Calculated properties

Formula, Case, Theory, Remark, "O K-edge XANES onset shift (same atom, with defect minus without) [eV]", E_centroid(with defect) − E_centroid(without defect) for the same atom's O K-edge absorption [eV]
amorphous form of InGaZnO₄, "O atom (neighbours Ga at 1.84 Å (which has 3 O), Zn at 1.95 Å (5 O), Zn at 1.98 Å (5 O); 2.53 Å from the defect) at an O vacancy (charge 0; the missing O was bonded to 1 In, 1 Ga and 2 Zn; nearest metals Ga at 1.5 Å, Zn at 1.7 Å, In at 2.3 Å, Zn at 2.6 Å and Zn at 3.3 Å)", r²SCAN with half a core hole, such values missed their lab check; a learned potential made the glass, -0.49, 0.00